First-principles data

GGA-PBEsol run on KNaBeGeCl6 in R3, #146 finished: Debye temperature from elastic constants = 158.7 K
MACE-MPA-0 (machine-learned potential) run on MoWTl2O8 in Immm finished: Debye temperature from elastic constants = 332.9 K
GGA-PBEsol run on ordered AlSb0.5As0.5 in Cmmm, #65 finished: Debye temperature from elastic constants = 257.6 K
r²SCAN run on Ti3RhCo5Ir3 in P2/m, #10 finished: Debye temperature from elastic constants = 480.7 K